Simulation summary

crystal	space group	case	theory	result
Y<sub>2</sub>Ni<sub>3</sub>Cu	P6<sub>3</sub>/mmc	(10-10) surface plane, film thickness 13.2 Å	DFT-PBEsol	work function 3.1 eV
CoPd5As	P4/mmm	-	DFT-r2SCAN	density of states within about 0.4 eV of the Fermi level 0.418 states/eV per atom; largest spin moment on one atom 2.481 μB